Within DFT (r2SCAN), LaS (P63/mmc) is found to have a G of 37 GPa and a Young's modulus of 95 GPa.
N4 Os1 Tc7 (#194) was studied in DFT (r2SCAN), where its G equals 189 GPa and its Young's modulus equals 484 GPa.
Within DFT (r2SCAN), YbIr4Ge2P10 (C2/m) is found to have a G of 116 GPa and a Young's modulus of 283 GPa.
Mn2Ge (P-62m) was studied in DFT (r2SCAN), where its G equals 64 GPa and its Young's modulus equals 163 GPa.
Within DFT (PBEsol), B2 Ti1 V1 (#51) is found to have a G of 213 GPa and a Young's modulus of 497 GPa.
Ga2 La1 Zn2 (#139) was studied in DFT (PBEsol), where its G equals 52 GPa and its Young's modulus equals 130 GPa.
Ga8 Ge15 Sr4 (#121) was studied in r²SCAN+rVV10, where its G equals 43 GPa and its Young's modulus equals 106 GPa.
Within r²SCAN+rVV10, Br2 Cl1 I3 Nb1 Tl1 (#1) is found to have a G of 5 GPa and a Young's modulus of 13 GPa.
MnHfO3 (R-3) was studied in r²SCAN+U, where its G equals 58 GPa and its Young's modulus equals 156 GPa.
Sb2 Se5 Sn2 (#164) was studied in DFT (r2SCAN), where its G equals 18 GPa and its Young's modulus equals 44 GPa.
Within DFT (r2SCAN), Si2 Th1 (#191) is found to have a G of 51 GPa and a Young's modulus of 133 GPa.
Within r²SCAN+U, 2H-BaMnO<sub>3</sub> (#194) is found to have a G of 26 GPa and a Young's modulus of 72 GPa.
Within DFT (r2SCAN), O3 Tc1 Zn1 (#161) is found to have a G of 80 GPa and a Young's modulus of 215 GPa.
Within r²SCAN+D4, TaAlSi (Cmcm) is found to have a G of 113 GPa and a Young's modulus of 276 GPa.
Ge4 Mo11 Sc9 Si12 (#6) was studied in DFT (r2SCAN), where its G equals 104 GPa and its Young's modulus equals 259 GPa.
Within DFT (r2SCAN), Bi2 S1 Se2 (#166) is found to have a G of 15 GPa and a Young's modulus of 37 GPa.
Fe1 Mg1 O10 Ti4 (#38) was studied in r²SCAN+U, where its G equals 72 GPa and its Young's modulus equals 191 GPa.
Mo1 O4 S2 (#129) was studied in r²SCAN+U, where its G equals 46 GPa and its Young's modulus equals 119 GPa.
Within DFT (r2SCAN), Fe3Rh2Ir3 (P4/mmm) is found to have a G of 124 GPa and a Young's modulus of 321 GPa.
Within r²SCAN+rVV10, Ge1 S2 (#115) is found to have a G of 17 GPa and a Young's modulus of 44 GPa. When Ge1 S2 (amorphous) is measured, the shear modulus is 8.9 GPa and the Young's modulus is 20 GPa.
Bi5 Mg14 Sm5 (#123) was studied in DFT (r2SCAN), where its G equals 25 GPa and its Young's modulus equals 63 GPa.
Ti6PtPb (Pm-3) was studied in DFT (r2SCAN), where its G equals 71 GPa and its Young's modulus equals 181 GPa.
Within DFT (PBEsol), A15 Nb<sub>3</sub>Bi is found to have a G of 73 GPa and a Young's modulus of 192 GPa.
Within DFT (r2SCAN), Ir1 Re7 (#51) is found to have a G of 196 GPa and a Young's modulus of 504 GPa.
As1 K1 Zn1 (#194) was studied in r²SCAN+rVV10, where its G equals 28 GPa and its Young's modulus equals 67 GPa.
Within DFT (r2SCAN), monoclinic ZnAs<sub>2</sub> is found to have a G of 35 GPa and a Young's modulus of 89 GPa.
Within r²SCAN+D4, Bi6 Po1 Te2 (#164) is found to have a G of 18 GPa and a Young's modulus of 46 GPa.
NdPt3B (P4mm) was studied in DFT (r2SCAN), where its G equals 66 GPa and its Young's modulus equals 177 GPa.
Within DFT (r2SCAN), Ni1 S1 (#225) is found to have a G of 13 GPa and a Young's modulus of 34 GPa.
Al1 Co2 Ge2 (#164) was studied in r²SCAN+rVV10, where its G equals 87 GPa and its Young's modulus equals 223 GPa.
Within r²SCAN+rVV10, Ge4 S6 Th1 (#2) is found to have a G of 13 GPa and a Young's modulus of 31 GPa.
Within r²SCAN+U, O16 Si3 W4 (#81) is found to have a G of 24 GPa and a Young's modulus of 63 GPa.